Simulation summary

crystal, space group, system, method, remark, result
CH3O/Cu(111), -, in-plane cell area 0.9 nm², r²SCAN+rVV10//rev-vdW-DF2, -, "mean formation energy per adsorbate at 1.1 per nm², referenced to CH4(g), H2O(g) and H2(g) 0.75 eV; mean formation energy per adsorbate at 3.3 per nm², referenced to CH4(g), H2O(g) and H2(g) 0.81 eV; mean formation energy per adsorbate at 4.4 per nm², referenced to CH4(g), H2O(g) and H2(g) 0.83 eV; mean formation energy per adsorbate at 5.5 per nm², referenced to CH4(g), H2O(g) and H2(g) 0.87 eV; mean formation energy per adsorbate at 6.7 per nm², referenced to CH4(g), H2O(g) and H2(g) 0.90 eV; mean formation energy per adsorbate at 7.8 per nm², referenced to CH4(g), H2O(g) and H2(g) 0.94 eV"
gas-phase reaction Rh(hfac)(C2H4)2 + H2 → RhH(C2H4)2 + Hhfac, -, hfac: hexafluoroacetylacetonato, PBE0-D3(BJ), not checked against measurements; the saddle lies below the separated products; oxidative addition wasn't searched, "enthalpy of activation at 298 K (one step, relative to separated reactants) 98.3 kJ/mol; activation entropy ΔS‡ at 298 K and 1 bar, elementary step, referenced to the isolated reactants -97 J/(mol K)"
Me-amd/Co(0001) adlayer system, -, "1.33 nm² cell, Me-amd: N,N'-dimethylacetamidinate", RPBE//rev-vdW-DF2, "not checked against measurements; a forced packing, past saturation", "mean formation energy per adsorbate at 4.5 per nm², referenced to CH4(g), NH3(g) and H2(g) 7.27 eV"
a-TiO2, -, "reaction Ti-O + NH3 → Ti-NH2 + H-O of one molecule with one Ti-O bond, single 1.78 Å bond picked for low TS energy, attacked Ti 5-fold coordinated by O, leaving O 2-fold coordinated by Ti, bond angle at that O 131°", rev-vdW-DF2 on r²SCAN+rVV10 geometries, the same calculation in r2SCAN+rVV10 missed its lab check on reaction energies; a learned potential made the glass; other bonds change too; the search is unsure in glasses with a metal; the attacked bond doesn't fully break, E(product) − E(empty glass) − E(free molecule) 0.08 eV
gaseous ZnEt2(thf), -, name: diethyl(tetrahydrofuran)zinc, ωB97X-D3(BJ), -, center–ligand internuclear distance R(Zn–C) 1.972 Å; Zn–O distance 2.338 Å; C-Zn-C bond angle 164 °; smallest ∠(C–Zn–O) 97 °; largest angle subtended at Zn by C and O 99 °
aqueous [WO3F(OH)]²⁻ ion, -, "distorted trigonal bipyramidal, singlet", B3LYP-D4/C-PCM with no outer waters, -, bond distance between W and F 2.105 Å; bond length R(W–O_oxo) 1.780 Å; W–OH distance 2.006 Å
film of SiO2 on (001) Si0.75Ge0.25 fully strained to Si, -, Si atom (bonded to 4 O at 1.59 to 1.73 Å; 2.4 Å from the defect's centre; 1.5 Å into the amorphous SiO2 from the interface) at interstitial H (charge +1; 1.4 Å into the amorphous SiO2 from the interface) in a stack, r²SCAN ΔSCF on HSE06 geometries, atoms' shifts narrowly missed their lab check; one small model of the interface; the alloy is an ordered stand-in; the frozen core made Si's shifts 12% too large in test molecules; includes this model's interface dipole, Si 2p core-level shift (CLS) from the mean binding energy inside the Si0.75Ge0.25 in the absence of the defect 5.13 eV
polar orthorhombic (Pca21) ZrO2 with Ni on 6.25% of the cation sites and compensating vacancies on 3.12% of the O sites, -, "stress-free, one quasi-random Zr30Ni2O62 cell", r²SCAN+rVV10, not checked against measurements, "Hill average of the bulk modulus, KH 199 GPa; G_VRH 88 GPa"
reaction Ir(Me-amd)(CO)2* → Ir(CH3NC(CH3)NCH2)(CO)2* + H* on Ir(111), -, "Me-amd: N,N'-dimethylacetamidinate", harmonic transition-state theory on r²SCAN+rVV10//rev-vdW-DF2, "the same calculation in rev-vdW-DF2 missed its lab check on barriers; the barrier may be too low, as DFT didn't follow the whole path", log10 k_fwd (s⁻¹) at 200 °C 6.9; log10 k_fwd (s⁻¹) at 300 °C 7.3; log10 k_fwd (s⁻¹) at 400 °C 7.6; base-10 logarithm of the per-site reverse rate constant in s⁻¹ at 300 °C and unit coverages 4.3; log10 of the reaction probability per gas-surface collision at 300 °C 0.0
"amorphous Si3N4 with 4.3 NH2 and 4.3 NH per nm², carrying the product of Ru(chd)(CO)3 → Ru(chd)(CO)2* + CO", -, "reaction Ru(chd)(CO)2* + H2 → Ru(chd)(CO)2(H2) (which leaves the surface), in-plane cell area 1.16 nm², pressure of the gas 10 Pa", transition-state theory on rev-vdW-DF2//r²SCAN+rVV10, not checked against measurements; its edge-sharing tetrahedra may be unusually reactive; one patch of a glass that a learned potential made; the slab has a lower form, "Arrhenius activation energy at 250 °C, relative to the adsorbed state 0.86 eV; log10 k_fwd (k_fwd in s⁻¹, adsorbed reactant) at 250 °C 4.2; base-10 logarithm of the reverse rate coefficient in s⁻¹ at 250 °C 8.8; log10 of the reactive uptake coefficient at 250 °C -8.1"
the transition state of the gas-phase reaction MoO2Br2 + Si(OH)(NH2)3 → MoO(OSi(NH2)3)(OH)Br2, -, singlet path; second reactant: a molecular model of a silanol on nitride; surface modeled: silicon nitride, ωB97X-D3(BJ), "another of the model's groups binds in the highest saddle, which may lie too low", magnitude of the imaginary vibrational frequency 1028 1/cm; Mo–N distance for the extra bond between the two reactants 2.20 Å; Mo-N MBO (additional reactant–reactant bond) 0.62; Σq_Hirshfeld (atoms of reactant 1) -0.06 e
TaC, Fm-3m, "vacancy-mediated Au diffusion, substitutional on the C site, paired with a C vacancy, chemical potentials limited by the elemental phases or spontaneous vacancy formation, competing compounds neglected", r²SCAN, this method missed its lab check; diffusion in real samples may be far faster, diffusion activation energy at the equilibrium vacancy concentration under Ta-rich conditions 3.43 eV; diffusion activation energy at the equilibrium vacancy concentration under C-rich conditions 4.06 eV
amorphous Ga-Zn oxide (Ga:Zn = 1:5), -, "O atom (bonded to 1 Ga and 2 Zn; 2.99 Å from the defect) at an O vacancy holding two H (charge 0; as two H on metals; the missing O was bonded to 4 Zn; nearest metals Zn at 1.7 Å, Zn at 1.8 Å, Zn at 2.8 Å, Zn at 2.9 Å and Zn at 3.7 Å)", r²SCAN, such values missed their lab check; a learned potential made the glass, NQCC C_Q for ¹⁷O 4.91 MHz; quadrupole asymmetry parameter η 0.20
an extra Ga atom in organosilicate glass (SiCOH) with one methyl group to each Si, -, "charge 0, mean over cells' lowest sites", DD-PBE0 on r²SCAN geometries, not checked against measurements; the glass is a bond-switching model, insertion energy relative to an isolated Ga atom -0.02 eV
reaction Ru(C2H5)Cp(CO)* → Ru(C2H5)(Cp)* + CO* on Ru(10-11), -, -, optB88-vdW//rev-vdW-DF2, this method puts whole depositions too far uphill; a bond is so stretched that an adsorbate may be little more than its pieces, ΔE_rxn (species adsorbed separately) 0.02 eV
amorphous oxide with a metal composition of In:Ga:Zn = 2:1:1, -, "O atom (bonded to 3 In and 1 Zn; 3.13 Å from the defect) at interstitial H (charge -1; as H on metal; nearest metals Zn at 1.7 Å, In at 2.0 Å, Ga at 2.7 Å, In at 3.2 Å and In at 3.3 Å)", HSE06 on r²SCAN geometries, such values missed their lab check; a learned potential made the glass; usually not the lowest form at this charge, NQCC C_Q for ¹⁷O 1.83 MHz
RuSi, Pm-3m, "freestanding nanowire (growth direction [111], diameter 0.56 nm), 10 atoms per unit cell, composition Ru5Si5", RPBE on rescaled r²SCAN geometries, this method missed its lab check on elements' work functions, WF 4.37 eV
gas-phase reaction SiMe3(OtBu) → SiMe3(OH) + Me2C=CH2, -, -, CCSD(T)//PBE0-D3(BJ), not checked against measurements, "ΔH^‡(298 K), single step 246.1 kJ/mol"
wurtzite GaN with Ca on 12.5% of the cation sites and compensating vacancies on 4.17% of the N sites, -, "stress-free, one quasi-random Ga42Ca6N46 cell", r²SCAN+rVV10, "the gap is narrow, which makes responses unsure", effective polar phonon frequency perpendicular to c 482 1/cm; effective frequency of polar phonons polarised along c 408 1/cm
hydroxylated α-Al2O3(0001) surface with 15.3 bridging OH groups per nm², -, "band of the Al-O stretch of OH bonded to two Al (one mode per cell) at the reacting site after the step O-H* + MoF6 → O-MoF5* + HF, in-plane cell area of 1.4 nm²", GGA-PBEsol, the product may have lower forms, d_avg of the bonds involved in the stretching mode 1.809 Å
alpha-quartz SiO2, P3221, "B_Si–Sn_Si complex, net charge -1 e", r²SCAN, such values missed their lab check, "initial-state O 1s core-level binding energy shift relative to the pristine crystal for an atom 0.8 Å from the defect center -1.61 eV; initial-state O 1s core-level binding energy shift relative to the pristine crystal for an atom 1.9 Å from the defect center -1.67 eV; initial-state O 1s core-level binding energy shift relative to the pristine crystal for an atom 2.5 Å from the defect center -1.89 eV; initial-state ΔEB(O 1s), defective minus perfect crystal, for a single atom 2.6 Å from the defect centre (lower signed value of 2 site types there) -1.86 eV; O 1s BE shift vs. defect-free bulk in the initial-state approximation (single atom 2.6 Å from the defect centre, higher-valued of 2 environments at this distance) -0.97 eV; initial-state O 1s core-level binding energy shift relative to the pristine crystal for an atom 2.9 Å from the defect center -0.95 eV"
clean Si(001)-(2×1) surface, -, "band of the symmetric Si-H stretch of SiH2 bonded to two Si (one mode per cell) at the reacting site after the step SiH2(g) → SiH2* (at the two atoms of one dimer (bare Si and bare Si)), in-plane cell area of 2.4 nm²", rev-vdW-DF2, the product may have lower forms, band position (harmonic approximation) 2120 1/cm
gaseous TaFCl, -, name: chlorofluorotantalum, ωB97M-V//ωB97X-D3(BJ), "the doublet is spin-contaminated, so the true gap may differ much; a ground state's spin is unsure", relative electronic energy of the doublet state (quartet = 0) 0.00 eV
formation of [SiH3]⁻ and rearranged [Sn(SiH3)2]⁺ from Sn(SiH3)3(g) by an electron-impact ion-pair process, -, -, PBE0-D3(BJ)//ωB97X-D3(BJ), not checked against measurements, thermochemical threshold Eth(0 K) 8.00 eV
the aqueous equilibrium [Ni(H2O)6]²⁺ + C3H3N2⁻ ⇌ [Ni(C3H4N2)(OH)(H2O)4]⁺ + H2O, -, "ligand, in any protonation state: imidazole", r²SCAN-D4/SMD//B3LYP-D4 with 12 explicit outer waters, the same calculation in ωB97M-V/SMD missed its lab check; the method's mean absolute error on like measurements is 1.9 log units, base-10 logarithm of the binding constant K at 25 °C 14.1
gas-phase reaction Ga(allyl) → Ga + allyl, -, -, r²SCAN-D4//PBE0-D3(BJ), not checked against measurements, bond dissociation enthalpy (BDE) at 298 K 214.6 kJ/mol
amorphous In-Ga oxide (In:Ga = 1:2), -, "O atom (bonded to 1 In and 2 Ga at 1.81 to 2.15 Å), defect-free, quenched sample 1", r²SCAN, such values missed their lab check; a learned potential made the glass, NQCC C_Q for ¹⁷O 5.39 MHz; quadrupole asymmetry parameter η 0.64
monoclinic P21/c Hf0.5Zr0.5O2 with 12.5% cation-site Sm doping and 3.12% of O sites vacant for charge compensation, -, "zero stress, one Hf14Zr14Sm4O62 special quasirandom structure (SQS)", GGA-PBEsol, -, average clamped static dielectric constant 19.5; lowest eigenvalue of the clamped static dielectric tensor 16.7; middle eigenvalue of the static dielectric tensor at fixed strain 20.0; greatest principal value of the static relative permittivity tensor at zero strain change 21.8
gaseous WF3Cl⁺, -, "doublet, cation of: chlorotrifluorotungsten", ωB97X-D3(BJ), -, vibrational zero-point energy 0.229 eV; lowest harmonic vibrational frequency 118 1/cm; ω_max (harmonic) 804 1/cm
the reaction BH3* + Br* → BH2* + HBr* on Mo(321), -, -, optB88-vdW//rev-vdW-DF2, not checked against measurements, ΔE_rxn (species adsorbed separately) 2.12 eV
4H-SiC, P63mc, "F_C–O_i complex, 4H polytype, charge +1, Cs symmetry, atom: the defect's O, with 2 Si as neighbours", r²SCAN, -, angle between two O–Si bonds at the central oxygen atom 151 °
TiSi2, Fddd, "random substitution of silicon by germanium, concentration 4% on the silicon sublattice, 2.9 per 100 sites overall", GGA-PBEsol, -, "r.m.s. atomic displacement √⟨u²⟩ relative to the lattice sites 0.02 Å; largest principal strain against the perfect crystal at equal volume (in any cell, uncertain by up to 2 points) 0.2 %"